Mg2RhAuSb2 (space group No. 122) by r2SCAN+rVV10 -> modulus of rigidity 34 GPa, E 91 GPa
FeV2N3 (space group P-6m2) by r²SCAN -> modulus of rigidity 202 GPa, E 485 GPa
Cd3BeTe4 (space group No. 186) by r2SCAN+rVV10 -> modulus of rigidity 17 GPa, E 46 GPa
LiLaLuBiO6 (space group P21) by r²SCAN -> modulus of rigidity 45 GPa, E 112 GPa